Computed values

With r²SCAN, we obtain for Mg6Ga3Sn (P21/c) a nearest neighbours (Mg–Ga) of 2.72 Å, a nearest neighbours (Ga–Ga) of 2.74 Å and a nearest neighbours (Mg–Sn) of 2.85 Å.

Calculations on Pd8GeBi2 (Immm) with r²SCAN yield a nearest neighbours (Pd–Ge) of 2.40 Å, a nearest neighbours (Pd–Bi) of 2.77 Å and a nearest neighbours (Pd–Pd) of 2.80 Å.

Calculations on CsRb2CuCl5 (I422) with r²SCAN+U+rVV10 yield a nearest neighbours (Cu–Cl) of 2.24 Å, a nearest neighbours (Rb–Cl) of 3.25 Å and a nearest neighbours (Cs–Cl) of 3.45 Å.

Calculations on CeNiZn (P-62m) with r²SCAN yield a nearest neighbours (Ni–Zn) of 2.51 Å and a nearest neighbours (Ce–Ni) of 2.84 Å.

Calculations on Sr9Sn3O2 (P-3m1) with r²SCAN yield a nearest neighbours (Sr–O) of 2.55 Å and a nearest neighbours (Sr–Sn) of 3.68 Å.

Calculations on MgCrP2O7 (C2) with r²SCAN+U yield a nearest neighbours (P–O) of 1.50 Å, a nearest neighbours (Mg–O) of 1.99 Å and a nearest neighbours (Cr–O) of 2.08 Å.

Calculations on Cs3Bi7Se12 (Cm) with r²SCAN+rVV10 yield a nearest neighbours (Bi–Se) of 2.77 Å and a nearest neighbours (Cs–Se) of 3.54 Å.

Calculations on C17H13NO2 (P21) with r²SCAN+rVV10 yield a nearest neighbours (C–H) of 1.08 Å, a nearest neighbours (C–O) of 1.23 Å, a nearest neighbours (C–N) of 1.29 Å and a nearest neighbours (C–C) of 1.38 Å.

Calculations on C16H8N2 (P-1) with r²SCAN+rVV10 yield a nearest neighbours (C–H) of 1.08 Å, a nearest neighbours (C–N) of 1.16 Å and a nearest neighbours (C–C) of 1.37 Å.

Calculations on CeAsO3 (P21/m) with r²SCAN+U yield a nearest neighbours (As–O) of 1.76 Å and a nearest neighbours (Ce–O) of 2.51 Å.

With r²SCAN, we obtain for Mg4HfPd15 (P4/mmm) a nearest neighbours (Mg–Pd) of 2.77 Å, a nearest neighbours (Pd–Pd) of 2.77 Å and a nearest neighbours (Hf–Pd) of 2.79 Å.

With r²SCAN, we obtain for Rb2TlCd2F7 (I4/mmm) a nearest neighbours (Cd–F) of 2.20 Å, a nearest neighbours (Rb–F) of 2.73 Å and a nearest neighbours (Tl–F) of 3.10 Å.